Simulation summary

oxygen as an impurity at the Σ = 11 (113) symmetrical tilt boundary about [1-10] in b.c.c. molybdenum (interstitial segregant, 3.04 atoms/nm² of boundary) was studied in DFT (r2SCAN), where its shortest O-Mo distance equals 2.06 Å, its Bader charge of the O solute equals -1.24 e and its expansion normal to the boundary, relative to the clean one equals 0.12 Å.